DFT results

crystal & space group & case & experiment & method & remark & result \\
\hline
Sr2AlNbO6 & Fm-3m & - & - & LDA & doubtful & hole effective mass (harmonic mean over directions) 1.137 mₑ \\
FeIr$_{2}$ & C2/m, no. 12 & spiral order, spins rotating in 120° steps & - & PBEsol & - & net magnetic moment μ 0.0 Bohr magnetons per atom \\
TiSnSe$_{2}$Te$_{2}$ & P2/m, no. 10 & - & - & LDA & - & wavenumber of the lowest-lying optical phonon at the Brillouin zone centre (negative if imaginary) 47.38 cm-1 \\
CoPt$_{6}$Ni & P4/mmm, no. 123 & - & - & LDA & - & net magnetic moment μ 0.5 Bohr magnetons per atom \\
CmPt2 & Fd-3m & at 12 GPa & - & HSE06 & - & computed band gap 0.0 eV \\
Ga$_{4}$SbAs$_{3}$ & Cmc2$_{1}$, no. 36 & - & GaAs0.75Sb0.25 (alloy, F-43m): band gap = 1.08 eV (film, 300 K, photoemission) & GW (G0W0 from r²SCAN) & - & computed band gap 1.0 eV \\
MgZn2S2Se & I4mm & - & - & PBEsol & - & near-Fermi-level density of states (DOS, window half-width ≈ 0.2 eV) 0.091 states/eV per atom \\
BaZnSb$_{2}$ & I4/mmm, no. 139 & - & - & r2SCAN & - & near-Fermi-level density of states (DOS, window half-width ≈ 0.2 eV) 0.141 states/eV per atom \\
Au2Ag2Ga & P4/mbm & - & - & AM05 & - & near-Fermi-level density of states (DOS, window half-width ≈ 0.2 eV) 0.325 states/eV per atom \\
Ti2NbMo5 & I4/mmm & - & - & r2SCAN & - & computed band gap 0.0 eV \\
ZrSnS$_{2}$Se$_{2}$ & P$\bar{3}$m1, no. 164 & - & - & rev-vdW-DF2 & - & hole effective mass (harmonic mean over directions) 0.325 mₑ \\
Sn$_{3}$P$_{2}$Se$_{6}$ & P$\bar{3}$, no. 147 & - & - & PET-MAD-S 1.6 (machine-learned potential) & without LO-TO splitting & ω$_{max}$(Γ) 355 cm-1 \\
MnFe$_{3}$Co$_{3}$Pt & P4mm, no. 99 & -2% (001) biaxial strain & - & PBEsol & not the ground state & out-of-plane strain ε$_{⊥}$ for the (001) orientation 2.255 % \\
RbNaPb$_{2}$Sb$_{2}$ & P3m1, no. 156 & - & - & PET-OMat-S (machine-learned potential) & without LO-TO splitting & ω$_{max}$(Γ) 145 cm-1 \\
pyrite-type MgSe2 & Pa-3 & - & - & rSCAN & - & average electron effective mass 0.67 mₑ \\
Co$_{4}$CuAl$_{5}$ & P4/mmm, no. 123 & - & - & optB86b-vdW & doubtful: it includes the strain energy of another functional's geometry & enthalpy of formation -0.5 eV per atom \\